We ran rev-vdW-DF2 on a sheet of PbSnO2 (P4mm) (1 layer) (remark: doubtful) and found that its ionization energy is 4.52 eV.

When the (100) surface of HfSnO4 (Cmmm) (6.7 Å film) is calculated with HSE06@PBE, the ionization energy is 8.90 eV.

When the (001) surface of cubic NaH (sodium hydride) (Fm3̄m) (slab thickness = 21.5 Å) is calculated with WC, the ionization energy is 4.14 eV.

When the (110) surface of LiGaS2 (I-42d) (10.0 Å film) is calculated with MS2, the ionization energy is 6.56 eV.

We ran HSE on the (112̄0) surface of trigonal ordered Zn₀.₅Hg₀.₅S₀.₅Se₀.₅ (P3m1) (slab thickness = 8.3 Å) and found that its ionization energy is 6.47 eV.

When an atomically thin sheet of MoSSe is calculated with TPSS, the ionization energy is 5.68 eV.

When the (11-20) surface of Hg2STe (R3m) (8.8 Å film) is calculated with GGA-PBEsol, the ionization energy is 5.19 eV.

When an atomically thin sheet of rhombohedral InSe (indium(II) selenide) (R3m) (3-layer stack) is calculated with optB88-vdW, the ionization energy is 5.71 eV.

We ran LDA on an atomically thin sheet of orthorhombic PbSn₂O₃ (Pmmn) (2-layer stack) and found that its ionization energy is 4.73 eV.

When the (001) surface of rock-salt CsCl (Fm-3m) (10.3 Å film) is calculated with PBE+D3(BJ), the ionization energy is 5.66 eV. Measurements on CsCl (Pm-3m) find an ionisation energy of 7.71 eV (photoelectric threshold).

We ran PBE+D3 on the (010) surface of orthorhombic Sr₃As₄ (Fdd2) (slab thickness = 13.3 Å) and found that its ionization energy is 3.37 eV.

When the (010) surface of monoclinic Nb₂Se₃ (P2₁/m) (slab thickness = 5.2 Å) is calculated with r²SCAN, the ionization energy is 4.86 eV.

We ran HSE06@PBE on an atomically thin sheet of r-boron nitride (1L) and found that its ionization energy is 6.64 eV.

When the (101̄0) surface of hexagonal ordered Sn₀.₅Ge₀.₅ (P6₃mc) (11.1 Å thick hydrogen-passivated film) is calculated with LDA, the ionization energy is 4.47 eV.

We ran GGA-PBEsol on the (112̄0) surface of rhombohedral ordered Cd₀.₈Hg₀.₂Te (R3m) (slab thickness = 4.6 Å) and found that its ionization energy is 5.29 eV.

When the (001) surface of monoclinic La₂SO₆ (C2/c) (slab thickness = 11.9 Å) is calculated with GGA-PBE, the ionization energy is 4.73 eV.

We ran GGA-PBE on the (110) surface of chalcopyrite CuGaSe2 (I-42d) (5.9 Å film) and found that its ionization energy is 5.28 eV.

When the (112̄0) surface of rhombohedral ordered Hg₀.₄Zn₀.₆S (R3m) (slab thickness = 5.9 Å) is calculated with GGA-PBEsol, the ionization energy is 6.00 eV.

When a sheet of SiMoN2H4 (Amm2) (1 layer) is calculated with HSE06@PBE, the ionization energy is 7.00 eV.

When an atomically thin sheet of monoclinic ZrSnS₄ (P2/m) (2-layer stack) is calculated with LDA, the ionization energy is 6.72 eV.

When an atomically thin sheet of monoclinic BiSbS₃ (Cm) (1L) is calculated with HSE06@PBE (remark: doubtful), the ionization energy is 6.65 eV.

We ran GGA-PBE on the (010) surface of monoclinic KHS (potassium sulfhydrate) (P2₁/m) (slab thickness = 7.3 Å) and found that its ionization energy is 4.75 eV.

When the (11-20) surface of wurtzite BP (P63mc) (11.2 Å film) is calculated with GGA-PBEsol, the ionization energy is 5.46 eV.

When the (010) surface of InAlN2 (Pmc21) (11.6 Å film) is calculated with PBE0@PBE, the ionization energy is 6.34 eV.